| Formula | Case | Functional | d(H–O) at the TS (bond formed) [Å] | d(H–N) at the TS (bond formed) [Å] | d(Zr–O) at the TS (bond formed) [Å] | R(O-H) in the transition-state geometry, shorter of the two bonds broken [Å] | TS bond length of the longer of the two O–H bonds that are cleaved [Å] | TS bond length of the Zr–N bond that is cleaved [Å] |
|---|---|---|---|---|---|---|---|---|
| α-cristobalite SiO₂(101) terminated by 4.9 non-geminal single silanol groups per nm² | reaction O-Zr(NMe2)3* + H2O + H2O → O-Zr(NMe2)2(OH)* + HNMe2 + H2O (co-reactant's ligand exchange; following O-H* + Zr(NMe2)4 → O-Zr(NMe2)3* + HNMe2; the grafted Zr is bonded to one O and one OH of the surface), 1.63 nm² cell | r²SCAN+rVV10 | 1.43 | 1.29 | 2.21 | 1.07 | 1.23 | 2.22 |